Computed values

| crystal | space group | case | functional | wavenumber of the lowest-lying optical phonon at the Brillouin zone centre (negative if imaginary) [cm⁻¹] |
|---|---|---|---|---|
| L10 VIr | P4/mmm | +1% biaxial strain in the (100) plane | AM05 | 177.1 |